Q: What does r²SCAN+rVV10 give for a Cl atom (in BCl2; bonded to B; one of 2 alike) of reacted BCl3 (split into BCl2 (on Ge) and Cl (on Si)) on Si₀.₅Ge₀.₅(100)-p(2×2) (clean, asymmetric-dimer model) (coverage 0.82 per nm²) (remark: one random arrangement of the alloy; other products may be lower)?
A: The chlorine–boron bond length is 1.74 Å and the vertical offset Δz from the highest non-H atom of the pre-adsorption surface is 2.4 Å.